DFT results

r²SCAN predicts that a sodium atom occupying a lithium lattice site in 2H-LiTaS2 in P6_3/mmc (site fraction 1/8) has a unit cell dimension a of 3.354 angstrom, a c lattice constant of 13.09 angstrom, an average of the 6 shortest interatomic distances from the doping site of 2.637 angstrom and a per-atom volume change ΔV/V0 of 1.898 %. r²SCAN gives a nitrogen atom occupying an oxygen lattice site (site 1 of 3) in monoclinic CsNbP2O8 in C2/m (site fraction 1/24) a unit cell dimension a of 8.853 angstrom, a lattice constant b of 5.253 angstrom, a c lattice constant of 8.836 angstrom, a mean shortest interatomic distance from the doping site of 1.619 angstrom and a per-atom volume change ΔV/V0 of 0.868 %. r²SCAN predicts that triclinic Y3Ge2Si2 in P-1 has a unit cell dimension a of 4.137 angstrom, a lattice constant b of 5.714 angstrom, a c lattice constant of 7.361 angstrom, a ρ_calc of 5.236 g/cm^3, an average nearest-neighbour interatomic distance of 2.646 angstrom and an average distance d_avg from Ge to the 9 nearest atoms of 2.975 angstrom. r²SCAN gives a niobium atom occupying a ruthenium lattice site in B2 RuAl (site fraction 1/16) a unit cell dimension a of 2.999 angstrom, an average of the 8 shortest interatomic distances from the doping site of 2.746 angstrom and a per-atom volume change ΔV/V0 of 1.679 %. GGA-PBEsol predicts that a bismuth atom occupying a platinum lattice site in L12 PtNi3 (site fraction 1/8) has a unit cell dimension a of 3.620 angstrom, an average of the 12 shortest interatomic distances from the doping site of 2.619 angstrom and a per-atom volume change ΔV/V0 of 1.699 %. r²SCAN predicts that triclinic SrCa3Rh in P-1 has a unit cell dimension a of 6.877 angstrom, a lattice constant b of 7.784 angstrom and a c lattice constant of 7.924 angstrom. r²SCAN gives a nickel atom occupying a gold lattice site (site 1 of 3) in orthorhombic PtAu3 in Pmm2 (site fraction 1/24) a unit cell dimension a of 2.849 angstrom, a lattice constant b of 4.794 angstrom, a c lattice constant of 4.903 angstrom, an average of the 12 shortest interatomic distances from the doping site of 2.817 angstrom and a per-atom volume change ΔV/V0 of -1.160 %. r²SCAN gives As substituting for Si in Sc4Si3 in I-43d (1 in 12) a unit cell dimension a of 8.185 angstrom, an average of the 8 shortest interatomic distances from the doping site of 2.851 angstrom and a per-atom volume change ΔV/V0 of -0.133 %.